Task: estimate the DFT-HSE06 result for the point defect V_{Mg}× (site 2 of 3) in Zn₂CdMg₃Se₆ (space group Cm) (36-atom cell, from the pure elements) (remark: doubtful: it includes the strain energy of another functional's geometry).
Answer: formation energy 5.73 eV